* Ti₂Sn (space group P-62m): HSEsol density of states within about 0.2 eV of the Fermi level 0.852 states/eV per atom
* CdBeSSe (space group P3m1): PBEsol+D3(BJ) volume 20 Å³ per atom
* LaNi2P2 (space group I4/mmm): SCAN (remark: doubtful: it includes the strain energy of another functional's geometry) energy of formation -1.0 eV per atom
* AgAuBr₂Cl₂ (space group P-1), biaxially strained by -4.5% in the (001) plane: HSE03 calculated band gap 1.1 eV
* Ti3ZrC4 (space group P-6m2), on the lattice of Hf3ZrC4: PBEsol+DMFT largest lasting moment of a d shell in the paramagnet 0.059 μB, largest instantaneous moment of a d shell 1.511 μB, mass enhancement of the quasiparticles 1.073
* CaTiAu₂Ge (space group I-4m2): optB88-vdW energy of formation -0.5 eV per atom
* SrMg₄AsP₇ (space group P1): HSE06 hybrid DFT calculated band gap 1.4 eV
* Y₂IrNi₃ (space group R-3m): DFT (PBEsol) density of states within about 0.2 eV of the Fermi level 0.909 states/eV per atom, shear modulus (Hill average) 57.98 GPa, Young's modulus (Hill average) 154.6 GPa, elastic constant C11 230.8 GPa, elastic constant C12 121.4 GPa, elastic constant C13 108.9 GPa